Simulation summary

We ran DFT (r2SCAN) on orthorhombic Zr₃BeSi₃ (Imm2) and found that its magnetization M is 0.00 μB/atom. When rhombohedral ordered Mg₀.₅Cd₀.₅Po (R3m) is calculated with r2SCAN+rVV10, the magnetization M is 0.00 μB/atom.